According to DFT-LDA, Ta3Mo3Al2C4 in P3m1, no. 156 has a density of states within about 0.4 eV of the Fermi energy of 0.577 states/eV per atom.